Compound  Symmetry  System  Functional  Remark  Activation energy of diffusion at a fixed vacancy concentration [eV]
AlOs  Pm-3m  Re diffusion via vacancies, begun from Re on an Os site and an Os vacancy, lowest pair configuration with Re relocated to an Al site  PBEsol on r²SCAN geometries  the same calculation in r2SCAN missed its lab check; an upper bound  2.91
ScAl  Pm-3m  Ca migration by the vacancy mechanism, on Sc's site, paired with a vacancy of Sc  optB86b-vdW on r²SCAN geometries  the same calculation in r2SCAN missed its lab check; the whole cell distorts, so it may depend on the cell's size; an upper bound  1.58